First-principles data

a free-standing (111) film of 5 cation layers cut from monoclinic (P21/c) ZrO2, at +3% biaxial strain, bare
functional: r²SCAN on r²SCAN+rVV10 geometries
remark: not checked against measurements
surface energy σ (mean of both faces, relative to the equally strained crystal): 1.43 J/m^2
energy relative to the unstrained bulk monoclinic (P21/c) phase: 513.1 meV per cation
E$_{bulk}$(parent crystal, same strain) − E$_{bulk}$(monoclinic P21/c, unstrained): 44.9 meV per cation
abs. face-to-face vacuum-level offset: 0.00 eV

isolated slab with 6 metal-atom layers built from bulk P21/c HfO$_2$ in the (010) orientation, exchange of one O for 2 F on both faces, 2 per face per 26 Å² cell
functional: LDA on r²SCAN+rVV10 geometries
remark: not checked against measurements
surface energy σ (mean of both faces, relative to the crystal and free HF and H2O at 0 K): -1.12 J/m^2
energy with respect to the bulk monoclinic (P21/c) phase and isolated HF and H$_2$O molecules at 0 K: -308.1 meV per cation
ΔE per O → 2 F exchange vs. the bare slab (HF in, H$_2$O out, negative if favorable): -2.349 eV
abs. face-to-face vacuum-level offset: 0.00 eV

free-standing (011) slab of polar orthorhombic (Pca21) Hf$_{0.5}$Zr$_{0.5}$O$_2$ with 8 cation layers, P ∥ c, alternating Hf/Zr planes, 4 H$_2$O(ads) per face and 1 H⁺ moved (P+ face → P− face) per 37 Å²
functional: r²SCAN+rVV10
remark: not checked against measurements
surface energy σ (mean of both faces, relative to the crystal and free H2O at 0 K): -0.45 J/m^2
energy with respect to the bulk monoclinic (P21/c) phase and isolated H$_2$O at 0 K: -92.4 meV per cation
polymorph energy of the bulk from which the slab was cut, measured from the monoclinic (P21/c) bulk: 38.7 meV per cation

(112)-oriented MoSi$_2$ surface (I4/mmm, #139), outer planes as cut: Si/Si/Mo/Si at depths of 0.0/0.7/1.3/2.0 Å, axes: 3.2 × 3.2 × 7.9 Å
functional: rev-vdW-DF2
remark: not checked against measurements
surface energy σ (at mid-range chemical potentials): 2.24 J/m^2
surface energy σ (Si-poor limit): 2.45 J/m^2
surface energy σ (Si-rich limit): 2.04 J/m^2

free-standing α-Ga$_2$O$_3$(0001) thin film (corundum, R$\bar{3}$c, 8 cation layers), Miller indices referred to a 5.0 × 5.0 × 13.4 Å cell, clean surface
functional: one-shot HSE06 on r²SCAN+rVV10 orbitals and geometries
remark: not checked against measurements
surface energy σ (mean of both faces): 1.07 J/m^2
energy relative to the bulk β (C2/m) phase: 251.9 meV per cation
energy of the crystal that it was cut from relative to the bulk β (C2/m) phase: 72.4 meV per cation

freestanding (001)-oriented brookite (Pbca) TiO$_2$ film 6 cation layers thick, indexed with a = 9.2 Å, b = 5.4 Å, c = 5.1 Å, coverage of 1 NH$_3$ per 50 Å² on each surface
functional: LDA on r²SCAN+rVV10 geometries
remark: not checked against measurements
surface energy σ (mean of both faces, relative to the crystal and free NH3 at 0 K): 0.85 J/m^2
average adsorption energy E$_{ads}$ per NH$_3$ molecule, referenced to the clean slab (negative if favourable): -1.488 eV